First-principles data

At the TASK level, W3MoS5Se3 in P3m1 (+1.6% uniaxial strain along [11-20], other dimensions held) shows a calculated band gap of 0.61 eV.
According to HSE03, GaAu3 in Pm-3m has a density of states within about 0.4 eV of the Fermi level of 0.311 states/eV per atom.
At the DFT (PBEsol) level, AgLi3 in Cmmm shows an electron-phonon coupling constant λ of 0.402 and an electrons' mean free path at 300 K of 9.499 nm.
At the PBEsol+D3(BJ) level, Na2Cs4AsP in P-6m2 shows an electron effective mass of 0.15 electron masses.
At the vdW-DF3-opt1 level, Y4Se3SCl4 in Fmm2 (sheared by +2.25% between the [100] and [001] axes) shows an energy relative to the unstrained cell of 0.286 meV/atom and a shear stress of 0.147 GPa.
At the PET-OMat-S (machine-learned potential) level, SnTiCu in P63mc shows a volume of 17.1 Å³ per atom.
According to CHGNet 0.3.0 (machine-learned potential), SnGe4 in R3m has a volume of 26.1 Å³ per atom.
At the r²SCAN+rVV10 level, V4Nb2N3 in C2 shows a density of states within about 0.4 eV of the Fermi level of 0.561 states/eV per atom.
According to DFT (PBEsol), Ca3SiO in Imma ((001) plane strained biaxially by -1%) has an energy relative to the unstrained cell of 1.862 meV/atom and a mean in-plane stress, positive in tension of -1.504 GPa.
At the DFT (PBEsol) level, MnPt in Pmma shows a density of states within about 0.4 eV of the Fermi level of 0.643 states/eV per atom and a largest spin moment on one atom of 3.356 μB. Experimentally, MnPt (ordered) has an ordered moment of 4.3 μB (for Mn, neutron diffraction).
At the DFT (r2SCAN) level, Fr2KYBr6 in Fm-3m (remark: without LO-TO splitting) shows a highest zone-center phonon of 200 cm⁻¹.
At the revTPSS level, Al2B5N6P in R3m (+1.5% biaxial strain in the (0001) plane) shows a density of states within about 0.4 eV of the Fermi level of 0.030 states/eV per atom.
According to DFT (PBEsol), LaYGe2 in Amm2 (remark: without LO-TO splitting) has a highest zone-center phonon of 191 cm⁻¹.
According to r²SCAN+D4, HgBeS2 in Pmc21 has a mean electronic relative permittivity of 6.636 and a long-wavelength refractive index (mean over directions) of 2.576.
According to DFT (r2SCAN), AlIn2N3 in P-3m1 ((0001) plane strained biaxially by +0.8%) has a lattice constant a of 3.176 Å, a lattice constant c of 7.781 Å, a density of 7.298 g/cm³, a mean distance to the nearest neighbour of 2.214 Å, a shortest distance from N to its first shell of neighbours of 2.136 Å and a longest distance from N to its first shell of neighbours of 2.319 Å.
At the DFT (r2SCAN) level, TaVPt6 in Cmmm shows a lowest optical phonon at the zone centre (negative if imaginary) of 58.44 cm⁻¹.
According to DFT (PBEsol), Bi2AuAgCaBa in C2/m has a formation energy of -0.69 eV per atom.
According to DFT (PBEsol), In7P6Sb in R3m (sheared by +1.5% between the [1-100] and [11-20] axes) has a lowest optical phonon at the zone centre (negative if imaginary) of 24.12 cm⁻¹.
According to MACE-MPA-0 (machine-learned potential), Al2GaZr in I4/mmm (P = 20 GPa) (remark: without LO-TO splitting) has a highest zone-center phonon of 382 cm⁻¹.
According to DFT (PBEsol), PdCa2H4 in I4/mmm has a bulk modulus of 52 GPa.
According to LAK, In2NP in P3m1 has a volume of 21.2 Å³ per atom.
At the r²SCAN+SOC level, Pb3Sn3S2Se4 in C2 ((010) plane strained biaxially by +1%) shows a volume of 28.0 Å³ per atom.
At the DFT (PBEsol) level, Sr3GeN3 in R-3 shows an elastic constant C33 of 105.6 GPa, an elastic constant C44 of 42.52 GPa, a Poisson's ratio (Hill average) of 0.252, a longitudinal speed of sound in a polycrystal of 5.073 km/s, a transverse speed of sound in a polycrystal of 2.921 km/s and an elastic Debye temperature of 364.9 K.
According to PBEsol on HSE06 bands + spin-orbit coupling, GaSc2N3 in P-3m1 has a hole mobility at 300 K (in the basal plane) of 85.58 cm²/(V s), a hole mobility at 300 K (along c) of 442.8 cm²/(V s), a hole mobility at 300 K (in the strained plane, on average) of 85.58 cm²/(V s) and a hole mobility at 300 K (normal to the strained plane) of 442.8 cm²/(V s).
At the DFT (LDA) level, Mn2BaP2O in P4/mmm shows a density of states within about 0.4 eV of the Fermi level of 0.700 states/eV per atom and a largest spin moment on one atom of 2.500 μB.
At the DFT (PBEsol) level, La4Sr3O9 in R32 shows a formation energy of -3.10 eV per atom.
At the DFT (PBEsol) level, CoFe2 in I4/mmm shows a magnetic moment of 2.30 μB per atom.
According to DFT (LDA), Al2PAs in P3m1 (-1.5% strain applied along the [0001] axis) has a volume of 21.0 Å³ per atom.
According to WC, Ga2ZnSe4 in P-42m has a formation energy of -0.62 eV per atom.
At the hybrid DFT (HSE06) level, MgLiCsS2 in C2/m shows a calculated smallest direct gap of 4.235 eV.
According to PET-OMat-S (machine-learned potential), CaYPt4Zn2 in P-6m2 has an elastic constant C44 of 35.45 GPa, a Poisson's ratio (Hill average) of 0.307, a longitudinal speed of sound in a polycrystal of 3.411 km/s, a transverse speed of sound in a polycrystal of 1.800 km/s and an elastic Debye temperature of 223.4 K.
At the DFT (r2SCAN) level, W3Ti in Pm-3n (remark: without LO-TO splitting) shows a highest zone-center phonon of 291 cm⁻¹.